DFT results

With MACE-MPA-0 (machine-learned potential), we obtain for CuGe3Se3Te (space group P4/mmm, No. 123) (remark: without LO-TO splitting) a top optical phonon of 123 cm-1.